Computed values

WAl4 (#8), molybdenum-for-tungsten substitution (Mo_W) (10-fold site), 1 of 6 replaced by DFT (r2SCAN) -> cell length a 5.242 Å, cell length b 17.68 Å, unit cell dimension c 5.202 Å, average nearest-neighbor distance at the 10-coordinate dopant site 2.657 Å, ΔV/V (per-atom volumes) -0.001 %
Pd3Ag2Sn (#10) by DFT (r2SCAN) -> cell length a 4.713 Å, cell length b 6.001 Å, unit cell dimension c 7.131 Å, D_calc 10.95 g/cc, mean nearest-neighbour distance 2.754 Å, lattice angle β of the conventional cell 100.5 °